- Ti2Fe2Zn (space group Immm): DFT-r2SCAN log moment slope with log volume 2.44, hydrostatic bulk modulus 111 GPa
- Y8CuAg2 (space group C2/m): DFT-r2SCAN log moment slope with log volume 1.54, hydrostatic bulk modulus 51.5 GPa